| Crystal | Symmetry | System | Functional | Remark | Largest on-site spin moment [μ_B] |
|---|---|---|---|---|---|
| Np2Se5 | No. 137 | (001) surface, 15.5 Å thick film | r2SCAN meta-GGA | doubtful: the k-mesh, or the interpolation on it, may be too coarse | 3.613 |
| Mn3Ni2O8 | No. 12 | - | r2SCAN meta-GGA | - | 2.603 |
| TiTl2LiCl6 | No. 148 | (10-10) surface, 8.0 Å thick film | r2SCAN meta-GGA | doubtful: the smearing may have much effect on the result | 0.908 |
| UNI | No. 129 | - | GGA-PBEsol | - | 1.923 |
| RhBaTeO6 | No. 149 | (11-20) surface, 7.8 Å thick film | HISS | - | 0.734 |
| VMo2WTe8 | No. 156 | - | r2SCAN meta-GGA | - | 1.239 |
| VCsS3 | - | (100)-cut slab, around 10 Å in thickness, indices relative to the ordered structure's axes | HSE06 hybrid DFT | - | 1.313 |
| MoGe11N16 | No. 10 | - | HSE06 hybrid DFT | - | 1.268 |
| PaCl4 | No. 141 | (001) surface, 11.2 Å thick film | r2SCAN meta-GGA | - | 0.971 |
| Al4CO4 | No. 36 | Nb_{Al} center (site 3 of 3), x_Nb = 6.25% | r2SCAN meta-GGA | doubtful: differences from other cells or methods may come from unequal k-meshes, smearings or other settings | 0.856 |
| MnMg2O3 | No. 12 | - | GGA-PBEsol | - | 4.216 |
| NbVO4 | No. 88 | (001) surface, 7.6 Å thick film | r2SCAN meta-GGA | - | 1.577 |